DFT results

the hexagonal Au-Cu compound Au7Cu2(10-10) surface (space group P-62m) (13.3 Å film) was studied in HSE06, where its DOS near E_F (about ±0.2 eV) equals 0.268 states/eV per atom.
trigonal Mn-Fe-Co compound MnFe4Co (space group P3m1) was studied in r2SCAN, where its compression modulus equals 315 GPa.